KTe6 (space group C2/c, No. 15) was studied in r2SCAN+rVV10, where its 3p orbital population per K atom (occupied states) equals 6.0, its occupied K 3p band center relative to the Fermi level equals -14.42 eV, its 5s orbital population per Te atom (occupied states) equals 1.9, its occupied Te 5s band center relative to the Fermi level equals -11.37 eV, its 5p orbital population per Te atom (occupied states) equals 4.1 and its occupied Te 5p band center relative to the Fermi level equals -3.01 eV.
Pd5ZnSb (space group P4/mmm) was studied in r2SCAN, where its V/N equals 16.5 Å³ per atom.